Simulation summary

When C substituting for N (next to 3 In and 3 Sc) in YSc2InN4 [R-3m] (6.25% C) is calculated with DFT (PBEsol), the theoretical widest gap in the density of states around EF is 0.564 eV and the theoretical gap between the highest occupied and lowest unoccupied levels is 0.000 eV.